DFT results

Calculations on a Si atom (bonded to 3 H and N; one of 2 alike) of intact adsorbed trisilylamine on bare, unpassivated (-111) surface of the monoclinic polymorph of HfO2 (coverage 0.76 per nm²) with HSE06 ΔSCF on r²SCAN+rVV10 geometries (remark: not checked against measurements; at best metastable, as a reacted form is lower) yield a core-level Si 2p3/2 binding-energy shift (relative to Si bonded to 3 H and N in gaseous SiH3(NSi2H6)) of -0.63 eV.